{"formula": "PbZrO4", "sg": "I41/a", "xc": "DD-r²SCANH with spin-orbit coupling", "DD-r²SCANH E_g(min. direct) − E_g(fundamental) [eV]": 0.00}
{"formula": "wurtsalt ZnZrN2", "sg": "P3m1", "xc": "DD-r²SCANH with spin-orbit coupling", "DD-r²SCANH E_g(min. direct) − E_g(fundamental) [eV]": 0.70}
{"formula": "orthorhombic barium metatitanate", "xc": "DD-r²SCANH with spin-orbit coupling", "DD-r²SCANH E_g(min. direct) − E_g(fundamental) [eV]": 0.41}
{"formula": "GaV3O9", "sg": "C2/c", "xc": "DD-r²SCANH with spin-orbit coupling", "DD-r²SCANH E_g(min. direct) − E_g(fundamental) [eV]": 0.04}
{"formula": "MgZn4O5", "sg": "P3m1", "xc": "DD-r²SCANH with spin-orbit coupling", "DD-r²SCANH E_g(min. direct) − E_g(fundamental) [eV]": 0.00}
{"formula": "Mg2GeO4", "sg": "Pnma", "xc": "DD-r²SCANH with spin-orbit coupling", "DD-r²SCANH E_g(min. direct) − E_g(fundamental) [eV]": 0.00}
{"formula": "strontium diazide (Sr(N3)2)", "sg": "Fddd", "xc": "DD-r²SCANH with spin-orbit coupling", "DD-r²SCANH E_g(min. direct) − E_g(fundamental) [eV]": 0.04}
{"formula": "CaCd4O5", "sg": "P-6m2", "xc": "DD-r²SCANH with spin-orbit coupling", "DD-r²SCANH E_g(min. direct) − E_g(fundamental) [eV]": 0.39}
{"formula": "AgGa5Se4S4", "sg": "P-42m", "xc": "DD-r²SCANH with spin-orbit coupling", "DD-r²SCANH E_g(min. direct) − E_g(fundamental) [eV]": 0.26}
{"formula": "SnSi2O6", "sg": "C2/c", "xc": "DD-r²SCANH with spin-orbit coupling", "DD-r²SCANH E_g(min. direct) − E_g(fundamental) [eV]": 0.08}
{"formula": "SrHfN2", "sg": "P4/nmm", "xc": "DD-r²SCANH with spin-orbit coupling", "DD-r²SCANH E_g(min. direct) − E_g(fundamental) [eV]": 0.00}
{"formula": "cadmium(II) telluride (CdTe)", "xc": "DD-r²SCANH with spin-orbit coupling", "DD-r²SCANH E_g(min. direct) − E_g(fundamental) [eV]": 0.00}
{"formula": "LiSi2N3", "sg": "Cmc21", "xc": "DD-r²SCANH", "DD-r²SCANH E_g(min. direct) − E_g(fundamental) [eV]": 0.51}
{"formula": "SrSi2O5", "sg": "Cmce", "xc": "DD-r²SCANH with spin-orbit coupling", "DD-r²SCANH E_g(min. direct) − E_g(fundamental) [eV]": 0.00}
{"formula": "Ag3PSe4", "sg": "Pmn21", "xc": "DD-r²SCANH with spin-orbit coupling", "DD-r²SCANH E_g(min. direct) − E_g(fundamental) [eV]": 0.13}
{"formula": "palladium thiophosphate (Pd3P2S8)", "sg": "P-3m1", "xc": "DD-r²SCANH with spin-orbit coupling", "DD-r²SCANH E_g(min. direct) − E_g(fundamental) [eV]": 0.22}